Relaxed structures from a DFT study of the ligand transfer F* + AlCl(CH3)2 → CH3* + AlFCl(CH3), which hands CH3 to a top Al atom (originally bonded to 6 F; already with 1 CH3 in place of as many F) on α-AlF3(01-12) at its sixfold site

They can include metastable forms and reference structures, such as a clean host or a free molecule. Learned potentials proposed many of the starting structures, and made any amorphous part.

A slab (Al48CF143H3), relaxed in r2SCAN+rVV10 with the first 56 atoms held:
195
Lattice="13.872 0 0 0.5614 13.8607 0 0 0 27.5" pbc="T T F"
F 6.68 0.451 6
F 13.616 0.451 6.001
F 3.353 3.916 6
F 10.285 3.914 6.001
F 6.958 7.379 6.001
F 13.898 7.383 6
F 3.633 10.847 6
F 10.57 10.849 6
F 1.965 0.369 7.363
F 8.901 0.369 7.363
F 3.991 1.794 7.396
F 10.927 1.794 7.397
F 5.574 3.834 7.363
F 12.509 3.834 7.362
F 0.663 5.26 7.395
F 7.6 5.259 7.396
F 2.246 7.3 7.363
F 9.181 7.299 7.362
F 4.272 8.725 7.396
F 11.207 8.725 7.395
F 5.854 10.765 7.363
F 12.791 10.765 7.363
F 0.944 12.19 7.396
F 7.88 12.19 7.396
Al 0.153 0.141 7.579
Al 7.089 0.141 7.579
Al 3.762 3.606 7.579
Al 10.697 3.606 7.58
Al 0.434 7.072 7.579
Al 7.37 7.071 7.579
Al 4.042 10.536 7.579
Al 10.978 10.537 7.579
Al 3.605 0.18 7.966
Al 10.541 0.18 7.967
Al 0.277 3.646 7.966
Al 7.214 3.645 7.967
Al 3.886 7.111 7.966
Al 10.822 7.111 7.965
Al 0.559 10.576 7.966
Al 7.494 10.576 7.966
F 6.93 1.913 8.076
F 13.866 1.913 8.076
F 2.002 3.298 8.083
F 8.938 3.297 8.086
F 3.603 5.378 8.076
F 10.539 5.378 8.075
F 5.611 6.763 8.085
F 12.546 6.763 8.082
F 7.211 8.843 8.075
F 14.147 8.843 8.077
F 2.283 10.227 8.084
F 9.219 10.228 8.083
F 3.883 12.308 8.076
F 10.819 12.308 8.077
F 5.891 13.693 8.084
F 12.827 13.693 8.084
F 4.14 3.339 9.423
F 11.077 3.34 9.422
F 0.812 6.803 9.423
F 7.748 6.804 9.424
F 4.421 10.269 9.423
F 11.357 10.271 9.423
F 1.092 13.734 9.423
F 8.029 13.734 9.423
F 3.294 0.603 9.616
F 10.238 0.594 9.623
F 6.899 4.07 9.615
F 13.838 4.07 9.615
F 3.575 7.533 9.616
F 10.511 7.533 9.615
F 7.182 10.998 9.615
F 14.12 10.998 9.616
F 5.458 0.596 10.878
F 12.395 0.595 10.89
F 0.67 2.015 10.879
F 7.603 2.016 10.88
F 2.131 4.062 10.877
F 9.065 4.063 10.876
F 4.277 5.48 10.883
F 11.213 5.48 10.88
F 5.739 7.527 10.88
F 12.676 7.525 10.88
F 0.95 8.943 10.88
F 7.885 8.944 10.881
F 2.413 10.99 10.878
F 9.347 10.991 10.878
F 4.559 12.41 10.884
F 11.496 12.41 10.896
Al 0.273 0.274 11.141
Al 7.211 0.275 11.139
Al 3.882 3.74 11.141
Al 10.818 3.74 11.138
Al 0.555 7.205 11.141
Al 7.491 7.206 11.141
Al 4.164 10.67 11.141
Al 11.1 10.672 11.141
Al 0.417 3.743 11.35
Al 7.353 3.744 11.349
Al 3.746 0.278 11.352
Al 10.684 0.278 11.381
Al 4.026 7.209 11.352
Al 10.962 7.208 11.352
Al 0.699 10.672 11.351
Al 7.634 10.674 11.351
F 3.496 2.042 11.615
F 10.429 2.046 11.615
F 5.599 3.42 11.612
F 12.536 3.421 11.61
F 7.103 5.508 11.615
F 14.041 5.506 11.615
F 2.272 6.884 11.612
F 9.208 6.885 11.612
F 3.776 8.972 11.616
F 10.713 8.97 11.613
F 5.88 10.349 11.611
F 12.818 10.346 11.61
F 7.384 12.437 11.613
F 14.324 12.434 11.615
F 2.554 13.815 11.61
F 9.485 13.817 11.616
F 6.899 0.743 12.875
F 13.848 0.741 12.874
F 3.576 4.203 12.879
F 10.509 4.211 12.872
F 7.186 7.67 12.879
F 14.121 7.668 12.878
F 3.859 11.135 12.879
F 10.79 11.127 12.875
F 4.135 0.007 13.072
F 11.059 0.023 13.098
F 0.815 3.473 13.067
F 7.739 3.473 13.068
F 4.417 6.934 13.07
F 11.35 6.933 13.071
F 1.097 10.39 13.066
F 8.019 10.395 13.068
F 2.124 0.63 14.426
F 4.265 2.141 14.417
F 11.216 2.156 14.442
F 5.725 4.096 14.426
F 12.671 4.112 14.394
F 0.944 5.606 14.422
F 7.868 5.606 14.414
F 2.402 7.56 14.414
F 9.337 7.555 14.424
F 4.547 9.069 14.409
F 11.488 9.064 14.41
F 6.009 11.019 14.432
F 12.953 11.014 14.4
F 1.238 12.528 14.39
F 8.147 12.531 14.397
Al 0.382 0.405 14.52
Al 7.309 0.409 14.521
F 9.046 0.621 14.451
Al 3.982 3.878 14.529
Al 10.928 3.885 14.517
Al 0.66 7.344 14.528
Al 7.593 7.344 14.529
Al 4.266 10.806 14.528
Al 11.208 10.801 14.521
Al 3.886 0.393 14.917
Al 0.553 3.857 14.907
Al 7.491 3.859 14.909
Al 4.164 7.325 14.913
Al 11.103 7.324 14.916
Al 0.84 10.791 14.904
Al 7.779 10.788 14.912
Al 10.817 0.407 15.026
F 5.685 0.087 15.1
F 12.645 0.065 15.103
F 0.249 2.057 15.118
F 7.181 2.059 15.125
F 2.354 3.556 15.102
F 9.293 3.564 15.085
F 3.858 5.525 15.131
F 10.801 5.524 15.137
F 5.964 7.022 15.1
F 12.904 7.02 15.099
F 0.537 8.989 15.134
F 7.468 8.988 15.136
F 2.64 10.482 15.101
F 9.575 10.472 15.085
F 11.085 12.428 15.145
F 4.141 12.453 15.131
F 3.601 0.811 16.5
F 0.244 4.261 16.49
F 7.217 4.265 16.497
F 3.871 7.746 16.493
F 10.815 7.746 16.496
F 0.542 11.225 16.481
F 7.506 11.219 16.494
C 10.514 0.879 16.889
H 9.765 1.667 17.019
H 11.424 1.238 17.38
H 10.17 0.031 17.489

A slab (Al49C3ClF143H9), relaxed in r2SCAN+rVV10 with the first 56 atoms held:
205
Lattice="13.872 0 0 0.5614 13.8607 0 0 0 27.5" pbc="T T F"
F 6.68 0.451 6
F 13.616 0.451 6.001
F 3.353 3.916 6
F 10.285 3.914 6.001
F 6.958 7.379 6.001
F 13.898 7.383 6
F 3.633 10.847 6
F 10.57 10.849 6
F 1.965 0.369 7.363
F 8.901 0.369 7.363
F 3.991 1.794 7.396
F 10.927 1.794 7.397
F 5.574 3.834 7.363
F 12.509 3.834 7.362
F 0.663 5.26 7.395
F 7.6 5.259 7.396
F 2.246 7.3 7.363
F 9.181 7.299 7.362
F 4.272 8.725 7.396
F 11.207 8.725 7.395
F 5.854 10.765 7.363
F 12.791 10.765 7.363
F 0.944 12.19 7.396
F 7.88 12.19 7.396
Al 0.153 0.141 7.579
Al 7.089 0.141 7.579
Al 3.762 3.606 7.579
Al 10.697 3.606 7.58
Al 0.434 7.072 7.579
Al 7.37 7.071 7.579
Al 4.042 10.536 7.579
Al 10.978 10.537 7.579
Al 3.605 0.18 7.966
Al 10.541 0.18 7.967
Al 0.277 3.646 7.966
Al 7.214 3.645 7.967
Al 3.886 7.111 7.966
Al 10.822 7.111 7.965
Al 0.559 10.576 7.966
Al 7.494 10.576 7.966
F 6.93 1.913 8.076
F 13.866 1.913 8.076
F 2.002 3.298 8.083
F 8.938 3.297 8.086
F 3.603 5.378 8.076
F 10.539 5.378 8.075
F 5.611 6.763 8.085
F 12.546 6.763 8.082
F 7.211 8.843 8.075
F 14.147 8.843 8.077
F 2.283 10.227 8.084
F 9.219 10.228 8.083
F 3.883 12.308 8.076
F 10.819 12.308 8.077
F 5.891 13.693 8.084
F 12.827 13.693 8.084
F 4.137 3.342 9.424
F 11.079 3.34 9.419
F 0.813 6.805 9.423
F 7.75 6.8 9.417
F 4.422 10.267 9.422
F 11.359 10.266 9.423
F 1.094 13.732 9.416
F 8.005 13.752 9.466
F 3.317 0.611 9.616
F 10.242 0.593 9.622
F 6.897 4.052 9.618
F 13.834 4.075 9.613
F 3.57 7.538 9.614
F 10.507 7.539 9.613
F 7.173 11.003 9.609
F 14.121 10.998 9.616
F 12.397 0.597 10.877
F 0.667 2.021 10.87
F 2.125 4.069 10.875
F 9.061 4.061 10.864
F 4.272 5.486 10.877
F 11.21 5.484 10.872
F 5.736 7.531 10.875
F 12.675 7.531 10.876
F 0.951 8.946 10.881
F 7.885 8.94 10.86
F 2.417 10.994 10.885
F 9.347 10.982 10.877
F 4.563 12.409 10.876
F 11.509 12.402 10.886
F 5.47 0.599 10.96
F 7.599 2.006 10.95
Al 0.272 0.278 11.129
Al 3.876 3.745 11.14
Al 10.812 3.739 11.134
Al 0.553 7.207 11.139
Al 7.489 7.203 11.129
Al 4.167 10.673 11.137
Al 11.104 10.673 11.139
Al 7.221 0.265 11.234
Al 3.745 0.283 11.349
Al 0.412 3.746 11.348
Al 4.022 7.211 11.347
Al 10.962 7.21 11.346
Al 0.7 10.675 11.35
Al 7.632 10.667 11.323
Al 10.688 0.274 11.376
Al 7.349 3.741 11.354
F 3.483 2.05 11.613
F 10.43 2.044 11.611
F 5.59 3.433 11.617
F 12.531 3.427 11.61
F 7.098 5.513 11.603
F 14.037 5.511 11.615
F 2.27 6.889 11.614
F 9.206 6.889 11.61
F 3.774 8.975 11.614
F 10.713 8.973 11.615
F 5.883 10.337 11.608
F 12.82 10.344 11.617
F 7.384 12.406 11.636
F 14.323 12.436 11.613
F 2.55 13.813 11.586
F 9.509 13.784 11.612
F 13.853 0.748 12.857
F 3.56 4.222 12.874
F 10.503 4.232 12.861
F 7.182 7.68 12.867
F 14.12 7.671 12.879
F 3.89 11.135 12.883
F 10.779 11.132 12.88
F 6.998 0.635 12.999
F 4.086 0.001 13.061
F 0.802 3.478 13.069
F 7.75 3.512 13.063
F 4.41 6.936 13.069
F 11.357 6.947 13.067
F 8.004 10.347 13.053
F 1.107 10.393 13.064
F 11.633 13.855 13.086
F 11.218 2.162 14.344
F 2.116 0.666 14.396
F 4.263 2.162 14.404
F 5.715 4.148 14.407
F 12.663 4.12 14.42
F 0.936 5.612 14.428
F 7.897 5.61 14.397
F 2.399 7.57 14.436
F 9.338 7.581 14.397
F 4.554 9.073 14.385
F 11.502 9.082 14.425
F 12.963 11.042 14.375
F 1.279 12.529 14.388
Al 0.387 0.407 14.5
F 9.089 0.611 14.479
Al 3.98 3.894 14.52
Al 10.919 3.883 14.503
Al 0.653 7.348 14.528
Al 7.6 7.326 14.505
Al 4.251 10.806 14.538
Al 11.225 10.822 14.52
F 8.136 12.447 14.452
F 6.017 11.004 14.568
Al 7.345 0.369 14.771
Al 7.807 10.735 14.832
Al 3.866 0.41 14.883
Al 0.549 3.855 14.913
Al 7.485 3.863 14.893
Al 4.168 7.33 14.905
Al 11.101 7.329 14.905
Al 0.843 10.8 14.895
F 5.61 0.047 15.019
F 12.659 0.023 15.045
Al 10.838 0.43 15.009
F 0.233 2.053 15.118
F 7.129 2.115 15.056
F 2.352 3.564 15.097
F 9.297 3.555 15.09
F 3.843 5.54 15.141
F 10.786 5.534 15.117
F 5.973 7.019 15.082
F 12.898 7.026 15.107
F 0.521 8.998 15.125
F 7.475 8.974 15.139
F 2.635 10.456 15.111
F 9.581 10.455 15.088
F 4.096 12.453 15.116
F 11.086 12.429 15.189
F 3.567 0.818 16.471
F 0.261 4.257 16.501
F 7.216 4.307 16.476
F 3.919 7.783 16.487
F 10.786 7.75 16.485
F 0.531 11.227 16.472
F 7.588 11.03 16.551
C 10.808 1.032 16.863
Cl 7.667 0.089 17.059
H 11.753 1.537 17.1
H 10.006 1.738 17.094
H 10.713 0.22 17.589
H 4.971 12.81 17.659
Al 7.404 12.044 18.055
H 5.036 11.15 18.28
C 5.494 12.144 18.348
H 9.742 11.305 18.774
C 8.792 11.489 19.283
H 5.269 12.509 19.354
H 8.525 10.57 19.811
H 8.984 12.248 20.046

A slab (Al49C3ClF143H9), relaxed in r2SCAN+rVV10 with the first 56 atoms held:
205
Lattice="13.872 0 0 0.5614 13.8607 0 0 0 27.5" pbc="T T F"
F 6.68 0.451 6
F 13.616 0.451 6.001
F 3.353 3.916 6
F 10.285 3.914 6.001
F 6.958 7.379 6.001
F 13.898 7.383 6
F 3.633 10.847 6
F 10.57 10.849 6
F 1.965 0.369 7.363
F 8.901 0.369 7.363
F 3.991 1.794 7.396
F 10.927 1.794 7.397
F 5.574 3.834 7.363
F 12.509 3.834 7.362
F 0.663 5.26 7.395
F 7.6 5.259 7.396
F 2.246 7.3 7.363
F 9.181 7.299 7.362
F 4.272 8.725 7.396
F 11.207 8.725 7.395
F 5.854 10.765 7.363
F 12.791 10.765 7.363
F 0.944 12.19 7.396
F 7.88 12.19 7.396
Al 0.153 0.141 7.579
Al 7.089 0.141 7.579
Al 3.762 3.606 7.579
Al 10.697 3.606 7.58
Al 0.434 7.072 7.579
Al 7.37 7.071 7.579
Al 4.042 10.536 7.579
Al 10.978 10.537 7.579
Al 3.605 0.18 7.966
Al 10.541 0.18 7.967
Al 0.277 3.646 7.966
Al 7.214 3.645 7.967
Al 3.886 7.111 7.966
Al 10.822 7.111 7.965
Al 0.559 10.576 7.966
Al 7.494 10.576 7.966
F 6.93 1.913 8.076
F 13.866 1.913 8.076
F 2.002 3.298 8.083
F 8.938 3.297 8.086
F 3.603 5.378 8.076
F 10.539 5.378 8.075
F 5.611 6.763 8.085
F 12.546 6.763 8.082
F 7.211 8.843 8.075
F 14.147 8.843 8.077
F 2.283 10.227 8.084
F 9.219 10.228 8.083
F 3.883 12.308 8.076
F 10.819 12.308 8.077
F 5.891 13.693 8.084
F 12.827 13.693 8.084
F 4.137 3.34 9.425
F 11.078 3.339 9.415
F 0.815 6.798 9.42
F 7.745 6.806 9.424
F 4.427 10.267 9.416
F 1.096 13.731 9.421
F 8.027 13.738 9.423
F 11.339 10.294 9.466
F 3.287 0.607 9.614
F 10.236 0.576 9.625
F 6.892 4.071 9.614
F 13.838 4.068 9.615
F 3.573 7.534 9.616
F 10.51 7.529 9.615
F 7.203 11.001 9.619
F 14.11 11.012 9.605
F 2.416 10.995 10.847
F 5.451 0.602 10.869
F 12.396 0.593 10.876
F 0.666 2.012 10.884
F 7.597 2.021 10.881
F 2.128 4.061 10.881
F 9.059 4.07 10.868
F 4.274 5.482 10.887
F 11.215 5.477 10.87
F 5.736 7.53 10.883
F 12.679 7.52 10.877
F 0.965 8.94 10.864
F 7.884 8.947 10.885
F 4.555 12.414 10.879
F 9.358 11 10.959
F 11.497 12.404 10.966
Al 0.269 0.272 11.134
Al 7.206 0.279 11.14
Al 3.879 3.742 11.142
Al 10.813 3.742 11.128
Al 0.555 7.202 11.134
Al 7.492 7.209 11.141
Al 4.165 10.673 11.128
Al 11.11 10.663 11.233
Al 3.743 0.283 11.347
Al 0.413 3.741 11.349
Al 7.349 3.749 11.348
Al 0.703 10.672 11.312
Al 10.679 0.281 11.379
Al 4.024 7.212 11.351
Al 10.961 7.202 11.352
Al 7.636 10.679 11.359
F 3.491 2.044 11.618
F 10.42 2.053 11.592
F 5.594 3.423 11.614
F 12.532 3.42 11.608
F 7.095 5.51 11.612
F 14.042 5.504 11.617
F 2.271 6.884 11.612
F 9.205 6.875 11.61
F 10.714 8.948 11.625
F 3.77 8.976 11.612
F 12.851 10.321 11.612
F 5.873 10.353 11.601
F 7.37 12.444 11.613
F 14.332 12.43 11.614
F 2.551 13.815 11.609
F 9.477 13.828 11.623
F 13.841 0.718 12.877
F 6.87 0.752 12.87
F 3.572 4.206 12.883
F 10.5 4.208 12.86
F 7.179 7.667 12.879
F 14.128 7.672 12.872
F 3.841 11.138 12.867
F 1.145 10.412 13.03
F 10.895 11.031 12.99
F 4.128 0.012 13.071
F 11.081 0.089 13.085
F 0.81 3.459 13.066
F 7.729 3.48 13.07
F 4.402 6.94 13.076
F 11.351 6.909 13.068
F 7.979 10.399 13.073
F 2.111 0.637 14.405
F 9.023 0.691 14.408
F 4.255 2.147 14.439
F 11.228 2.17 14.432
F 5.717 4.109 14.436
F 12.67 4.123 14.385
F 0.958 5.6 14.39
F 7.868 5.612 14.421
F 2.393 7.571 14.441
F 9.33 7.57 14.426
F 11.517 9.024 14.427
F 4.546 9.076 14.402
F 6.001 11.044 14.408
F 13.017 11.065 14.438
F 8.138 12.556 14.413
Al 0.37 0.427 14.526
Al 7.296 0.427 14.514
Al 3.976 3.887 14.533
Al 10.922 3.888 14.503
Al 0.653 7.328 14.521
Al 7.59 7.352 14.53
Al 4.276 10.811 14.506
F 1.251 12.528 14.51
Al 0.867 10.769 14.8
Al 11.247 10.771 14.762
Al 3.875 0.396 14.912
Al 0.547 3.87 14.9
Al 7.49 3.865 14.911
Al 4.164 7.331 14.916
Al 11.1 7.321 14.911
Al 7.771 10.797 14.907
Al 10.788 0.425 14.985
F 9.519 10.454 15.045
F 11.009 12.512 15.002
F 5.667 0.098 15.103
F 12.644 0.07 15.118
F 0.243 2.07 15.132
F 7.149 2.072 15.133
F 2.348 3.563 15.104
F 9.289 3.552 15.079
F 3.845 5.535 15.144
F 10.787 5.516 15.115
F 5.955 7.014 15.1
F 12.913 6.995 15.099
F 0.519 9.01 15.067
F 7.431 8.989 15.136
F 2.638 10.474 15.09
F 4.119 12.449 15.121
F 3.549 0.774 16.5
F 0.246 4.292 16.48
F 7.224 4.272 16.503
F 10.805 7.632 16.517
F 3.869 7.78 16.493
F 0.654 11.082 16.523
F 7.456 11.218 16.487
C 10.527 0.872 16.866
H 9.57 1.359 17.084
Cl 11.58 10.575 17.057
H 11.3 1.551 17.244
H 13.445 7.847 17.469
H 11.134 13.845 17.503
H 1.296 8.292 17.62
C 14.161 8.465 18.019
Al 13.673 10.348 17.974
H 14.173 8.079 19.042
H 13.463 12.658 19.027
C 13.82 11.682 19.366
H 0.983 11.812 19.696
H 13.235 11.419 20.251

A slab (Al49C3ClF143H9), relaxed in r2SCAN+rVV10 with the first 56 atoms held:
205
Lattice="13.872 0 0 0.5614 13.8607 0 0 0 27.5" pbc="T T F"
F 6.68 0.451 6
F 13.616 0.451 6.001
F 3.353 3.916 6
F 10.285 3.914 6.001
F 6.958 7.379 6.001
F 13.898 7.383 6
F 3.633 10.847 6
F 10.57 10.849 6
F 1.965 0.369 7.363
F 8.901 0.369 7.363
F 3.991 1.794 7.396
F 10.927 1.794 7.397
F 5.574 3.834 7.363
F 12.509 3.834 7.362
F 0.663 5.26 7.395
F 7.6 5.259 7.396
F 2.246 7.3 7.363
F 9.181 7.299 7.362
F 4.272 8.725 7.396
F 11.207 8.725 7.395
F 5.854 10.765 7.363
F 12.791 10.765 7.363
F 0.944 12.19 7.396
F 7.88 12.19 7.396
Al 0.153 0.141 7.579
Al 7.089 0.141 7.579
Al 3.762 3.606 7.579
Al 10.697 3.606 7.58
Al 0.434 7.072 7.579
Al 7.37 7.071 7.579
Al 4.042 10.536 7.579
Al 10.978 10.537 7.579
Al 3.605 0.18 7.966
Al 10.541 0.18 7.967
Al 0.277 3.646 7.966
Al 7.214 3.645 7.967
Al 3.886 7.111 7.966
Al 10.822 7.111 7.965
Al 0.559 10.576 7.966
Al 7.494 10.576 7.966
F 6.93 1.913 8.076
F 13.866 1.913 8.076
F 2.002 3.298 8.083
F 8.938 3.297 8.086
F 3.603 5.378 8.076
F 10.539 5.378 8.075
F 5.611 6.763 8.085
F 12.546 6.763 8.082
F 7.211 8.843 8.075
F 14.147 8.843 8.077
F 2.283 10.227 8.084
F 9.219 10.228 8.083
F 3.883 12.308 8.076
F 10.819 12.308 8.077
F 5.891 13.693 8.084
F 12.827 13.693 8.084
F 4.138 3.34 9.423
F 11.08 3.334 9.419
F 0.818 6.801 9.416
F 4.419 10.272 9.423
F 11.361 10.267 9.421
F 1.09 13.735 9.425
F 8.03 13.732 9.415
F 7.73 6.827 9.467
F 3.287 0.604 9.614
F 10.238 0.595 9.623
F 6.899 4.068 9.615
F 13.833 4.072 9.614
F 3.597 7.536 9.62
F 10.505 7.546 9.606
F 7.178 10.982 9.616
F 14.113 11.002 9.614
F 5.452 0.599 10.869
F 12.391 0.596 10.891
F 0.664 2.018 10.88
F 7.604 2.012 10.867
F 2.127 4.065 10.874
F 9.069 4.058 10.869
F 4.277 5.482 10.885
F 11.229 5.477 10.861
F 12.68 7.53 10.854
F 0.948 8.947 10.876
F 7.886 8.938 10.943
F 2.405 10.996 10.87
F 9.348 10.986 10.864
F 4.551 12.414 10.883
F 11.492 12.408 10.899
F 5.751 7.535 10.964
Al 0.27 0.277 11.14
Al 7.207 0.276 11.128
Al 3.882 3.744 11.139
Al 10.816 3.74 11.131
Al 0.558 7.207 11.129
Al 4.158 10.674 11.14
Al 11.096 10.669 11.135
Al 7.502 7.199 11.236
Al 3.741 0.282 11.35
Al 0.415 3.747 11.347
Al 7.353 3.738 11.349
Al 10.968 7.206 11.316
Al 0.696 10.677 11.346
Al 7.629 10.674 11.347
Al 10.679 0.278 11.378
Al 4.029 7.213 11.361
F 3.489 2.044 11.612
F 10.43 2.047 11.62
F 5.596 3.412 11.609
F 12.533 3.424 11.613
F 7.106 5.486 11.631
F 14.036 5.512 11.611
F 2.267 6.888 11.602
F 9.242 6.859 11.615
F 3.763 8.979 11.615
F 10.724 8.964 11.616
F 12.815 10.348 11.609
F 5.872 10.36 11.615
F 7.378 12.441 11.592
F 14.319 12.438 11.618
F 2.548 13.819 11.612
F 9.482 13.818 11.613
F 6.89 0.74 12.859
F 13.844 0.747 12.877
F 3.56 4.202 12.874
F 10.507 4.229 12.868
F 14.109 7.673 12.868
F 3.831 11.143 12.874
F 10.784 11.111 12.876
F 11.402 6.933 13.039
F 7.295 7.588 12.997
F 4.123 0.013 13.073
F 11.057 0.011 13.096
F 7.754 3.443 13.061
F 0.801 3.479 13.068
F 4.377 6.935 13.076
F 1.087 10.395 13.065
F 8.037 10.447 13.052
F 2.116 0.64 14.441
F 9.047 0.629 14.436
F 4.261 2.147 14.42
F 11.214 2.154 14.406
F 5.719 4.107 14.385
F 12.658 4.119 14.405
F 0.942 5.614 14.413
F 7.898 5.563 14.414
F 2.398 7.582 14.407
F 9.415 7.592 14.445
F 4.538 9.09 14.426
F 12.938 11.022 14.387
F 5.989 11.077 14.384
F 1.225 12.536 14.401
F 8.161 12.544 14.384
Al 0.376 0.415 14.522
Al 7.305 0.413 14.502
Al 3.98 3.886 14.523
Al 10.916 3.877 14.507
Al 0.673 7.351 14.509
F 11.5 9.066 14.496
Al 4.254 10.821 14.52
Al 11.194 10.821 14.523
Al 7.644 7.309 14.773
Al 11.136 7.299 14.812
Al 3.885 0.401 14.919
Al 0.552 3.863 14.906
Al 7.48 3.858 14.896
Al 4.166 7.329 14.912
Al 0.83 10.797 14.897
Al 7.752 10.809 14.873
Al 10.81 0.418 15.012
F 7.422 9.058 15.038
F 5.682 0.081 15.087
F 12.638 0.074 15.106
F 0.235 2.067 15.126
F 7.173 2.052 15.098
F 2.346 3.553 15.096
F 9.302 3.558 15.112
F 3.831 5.522 15.135
F 10.805 5.538 15.128
F 5.917 7 15.054
F 12.907 7.016 15.09
F 0.516 8.989 15.126
F 2.623 10.494 15.101
F 9.568 10.478 15.088
F 4.118 12.464 15.14
F 11.076 12.441 15.154
F 3.613 0.822 16.505
F 7.141 4.161 16.494
F 0.236 4.29 16.484
F 3.842 7.74 16.492
F 10.953 7.668 16.52
F 0.503 11.205 16.478
F 7.477 11.247 16.459
C 10.528 0.91 16.877
H 9.642 1.533 17.039
Cl 8.03 7.02 17.044
H 11.376 1.474 17.283
H 10.415 0.04 17.529
H 9.125 10.27 17.785
Al 9.941 7.827 18.033
H 10.856 10.19 18.152
C 9.88 9.735 18.364
H 10.59 5.454 18.733
C 10.533 6.427 19.229
H 9.676 9.946 19.418
H 11.525 6.641 19.637
H 9.86 6.309 20.081
